First-principles data

1. Si(100)-(2×1) with H-Si-Si-H surface dimers (one H per dimer atom), reaction MoO2Br2 → MoOBr2(H)* + O* (in which its Mo-O bond parts, with what it took from the surface in brackets), 1.18 nm² supercell: r2SCAN+rVV10 (remark: not checked against measurements) reaction energy (from the separated reactants to the adsorbed products) -1.42 eV
2. m-phase ZrO2 (P21/c) containing calcium at 3.12% and niobium at 6.25% of all cations, fully relaxed, single Zr29Nb2CaO64 SQS: r2SCAN+rVV10 effective coordination number of Nb 6.6, mean bond length of Nb 2.047 Å, effective coordination number of Zr 6.7, mean bond length of Zr 2.140 Å, effective coordination number of Ca 6.8, mean bond length of Ca 2.293 Å
3. the gas-phase ion-pair formation e⁻ + FeCl2(CO)2 → FeCl(CO)2⁺ + Cl⁻ + e⁻: PBE0-D3(BJ)//ωB97X-D3(BJ) (remark: not checked against measurements) thermochemical threshold energy at 0 K 7.63 eV
4. H_i in a-In-Sn-Zn-O (In:Sn:Zn = 3:1:2), Δμ = 0 relative to ½H2, E_F = CBM, sample 4 with 145 atoms: DFT-HSE06 (remark: a learned potential made the glass; the activation energy is too high, to judge by measurements) lowest formation energy plus long-range migration barrier (charge +1) -0.07 eV
5. bare TiN(100) surface, reaction [C4H9S]* + W(CO)6 → [C4H9S]W(CO)5* + CO at a full inhibitor layer of butanethiol (bound by BuSH → C4H9S* + ½ H2; 5.6 per nm²), less one molecule per cell,, 1.78 nm² supercell: r2SCAN+rVV10 (remark: not checked against measurements; other bonds change too; the reference layer relaxed to a lower form; the separated products may be too high) reaction energy (from the separated reactants to the separated products) 1.73 eV
6. complex of PtHCl(CO)2 with AlH2Cl formed when PtCl2(CO)2 and AlH3 exchange ligands in the gas phase, total electron spin 0: r2SCAN-D4//ωB97X-D3(BJ) (remark: not checked against measurements) enthalpy at 298 K relative to the separated reactants -173.6 kJ/mol
7. reaction Ru(C6H6)(chd)* → Ru(cyclo[CH2CHCHCHCHCH])(C6H6)* + H* on Ru(0001) precovered with 3.8 NH per nm², 1.59 nm² cell, chd: 1,3-cyclohexadiene: harmonic transition-state theory on rev-vdW-DF2 (remark: this method missed its lab check on clean surfaces' barriers; may be too fast, as any rise to the separated fragments isn't counted) log10 of the forward rate constant in s⁻¹ (200 °C) 1.1, log10 of the forward rate constant in s⁻¹ (300 °C) 3.1, log10 of the forward rate constant in s⁻¹ (400 °C) 4.6
8. intermediate in the aqueous cleavage of the Si-Si bond of Si(SiH3)F2-SiH3 (a cluster model of silicon) by two HF, 3 further explicit waters, etchant at 1 mol/L, its parts already together, associative path; at this point: adduct: ωB97M-V/SMD//B3LYP-D4 Si-Si Wiberg bond order (bond to the leaving group) 0.93, intrinsic atomic orbital charge on the central Si 1.18 e, intrinsic atomic orbital charge on the leaving Si 0.33 e
9. Si0.5Ge0.5(100), with OH on each dimer's Si and H on its Ge, on alternate sides of the row, after replacing 3.3 OH per nm² by Cl, 1.23 nm² surface cell: rev-vdW-DF2//r2SCAN+rVV10 (remark: one random arrangement of the alloy; r2SCAN+rVV10 missed its lab check on level shifts) shift of the vacuum level from the unmodified surface (against the potential deep in the slab) 0.93 eV
10. SF4 on an a-HfO2 surface with an OH density of 6.7 nm⁻², adsorbed without dissociation, 0.84/nm²: RPBE-D3//r2SCAN+rVV10 (remark: not checked against measurements; one small patch, and a learned potential made the glass) adsorption energy (negative if bound) -0.53 eV
11. CuAl2 (space group #140), off-center substitutional Zr at the Al site: RPBE (remark: not checked against measurements; a host atom left its site as it relaxed) formation energy relative to that of Zr's most stable site (extreme Cu-rich limit, where a native defect costs no energy) 0.00 eV, formation energy relative to that of Zr's most stable site (extreme Al-rich limit, where a native defect costs no energy) 0.00 eV, formation energy relative to that of Zr's most stable site (chemical potentials midway between their two extremes) 0.00 eV
12. O-loss channel forming SnBr2⁻ in DEA to gaseous SnOBr2: r2SCAN-D4//ωB97X-D3(BJ) (remark: not checked against measurements) thermochemical threshold energy at 0 K 0.78 eV
13. Ag5 cluster on Pt(111), lowest-energy geometry found, no chemical reaction with the support: DFT-PBEsol (remark: the same calculation in r2SCAN+rVV10 missed its lab check) binding energy per atom against isolated adatoms (positive if bound) 0.18 eV, energy to detach one atom as an isolated adatom 0.29 eV, energy per atom relative to the bulk metal 0.02 eV, binding energy per atom against free atoms (positive if bound) 3.07 eV, energy to split into adsorbed clusters of 3 and 2 atoms 0.45 eV
14. gas-phase reaction Hf(iPr)(OMe)3 → HfH(OMe)3 + propene: ωB97M-V//PBE0-D3(BJ) (remark: not checked against measurements) reaction enthalpy at 298 K 96.9 kJ/mol, Gibbs energy of reaction at 298 K and 1 bar 50 kJ/mol, Gibbs energy of reaction at 500 K and 1 bar 15 kJ/mol, Gibbs energy of reaction at 700 K and 1 bar -19 kJ/mol
15. EtI adsorbed on bare Cu2O(111), adsorbed without dissociation, 0.81/nm²: HSE06-D3//r2SCAN+rVV10 (remark: not checked against measurements) adsorption energy (negative if bound) -1.53 eV
16. surface reaction SiClF_ad → SiCl_ad + F_ad on Si-precovered, Si-terminated C54-TiSi2(111) (17.6 Si_ad nm⁻²), surface cell area 1.36 nm²: RPBE//rev-vdW-DF2 (remark: the surface itself rearranges; the layer rearranges into a lower form than its reference; the layer has a lower arrangement that the search missed; the search may have missed a lower arrangement of the layer) activation barrier from the adsorbed reactant 1.12 eV
17. Cu substituting for Ru at the Σ3 (111)[1-10] symmetric tilt grain boundary in CsCl-type RuAl, boundary loaded with 1.62 solute atoms per nm²: DFT-PBEsol (remark: not checked against measurements; the solute's site lies off the boundary plane) segregation energy from the same sort of site in bulk RuAl (negative if bound) (most stable site) 0.03 eV
18. SiBrCl2 adspecies on the Si termination of tetragonal MoSi2(112): optB88-vdW//rev-vdW-DF2 (remark: the same calculation in rev-vdW-DF2 missed its lab check) formation energy (against HCl(g), SiH4(g), HBr(g) and H2(g)) -3.69 eV
19. Cu (space group #225), vacancy-mediated lithium diffusion, substituting for Cu, as a complex with a vacant Cu site: DFT-r2SCAN Bader charge of Li (at the transition state) 0.84 e, magnetic moment of Li (at the transition state) 0.0 μB, relaxation volume (at the transition state) -0.9 Å³, shortest Li-Cu distance (at the transition state) 2.48 Å
20. wurtzite Ga0.75Sc0.25N doped with 12.5% Gd on the cation sites, no applied stress, one quasirandom Ga30Sc12Gd6N48 supercell, lowest-energy route found for polarity inversion of 48 f.u., path unconstrained: r2SCAN+rVV10 (remark: not checked against measurements) switching barrier 69.0 meV per formula unit
21. decomposition of surface-bound NH3 to surface-bound NH2 and H on Mo(110) with 7.1 coadsorbed NH per nm², surface cell area 1.12 nm²: harmonic transition-state theory on optB88-vdW//rev-vdW-DF2 (remark: the same calculation in rev-vdW-DF2 missed its lab check on clean surfaces' barriers; the layer rearranges into a lower form than its reference; the layer has a lower arrangement that the search missed; counts from the reactant's rearranged layer; the search may have missed a lower arrangement of the layer) log10 of the forward rate constant in s⁻¹ (200 °C) 7.0, log10 of the forward rate constant in s⁻¹ (300 °C) 7.9, log10 of the forward rate constant in s⁻¹ (400 °C) 8.6
22. amorphous Al2O3 with 7.2 OH per nm², bis(dimethylamino)dimethylsilane adsorbed, 1.11 nm² cell, gas at 10 Pa: transition-state theory on ωB97M-V//r2SCAN+rVV10 (remark: not checked against measurements; one patch of a glass that a learned potential made; the slab has a lower form) log10 of the equilibrium fractional coverage by the intact molecule, ignoring reactions (250 °C) -3.5
23. gas-phase reaction Ir(acac)3 → Ir(acac)2 + acac, acac: acetylacetonato: ωB97M-V//PBE0-D3(BJ) (remark: not checked against measurements) bond dissociation enthalpy at 298 K 311.5 kJ/mol, Gibbs energy of reaction at 298 K and 1 bar 242 kJ/mol, Gibbs energy of reaction at 500 K and 1 bar 192 kJ/mol, Gibbs energy of reaction at 700 K and 1 bar 142 kJ/mol
24. hafnium adatom on the silicon-terminated (021) face of C49-phase HfSi2, ideal, unreconstructed surface: PBEsol + transition-state theory with r2SCAN vibrations (remark: the same calculation in r2SCAN missed its lab check on pure metals' adatoms; a lower path may exist; another, rearranged cut of this plane is lower; this ideal face wouldn't be stable in equilibrium) log10 of the defect's own diffusion coefficient in cm²/s at 300 °C (across [100]) -19.2, log10 of the surface mass-transport diffusivity δD in cm³/s at 100 °C (across [100], stoichiometric crystal) -62.1, log10 of the surface mass-transport diffusivity δD in cm³/s at 300 °C (across [100], stoichiometric crystal) -43.6, log10 of the surface mass-transport diffusivity δD in cm³/s at 400 °C (across [100], stoichiometric crystal) -38.5